Simulation summary

Q: What does r2SCAN give for C interstitial near the interface of SiO2 on both c-plane faces of 4H-SiC (model no. 3) (distance 0.6 Å into a-SiO2 from interface 2 with C-face 4H-SiC (000-1), bonding: 1 C + 1 O (q = +2), 1 C + 1 H + 1 O + 1 Si (q = -2)) (remark: one site in one model; includes a wider rearrangement of the stack; a charge may be bound only by the small cell; the same calculation in HSE06 missed its lab check)?
A: The effective correlation energy U (charge 0) is 3.02 eV.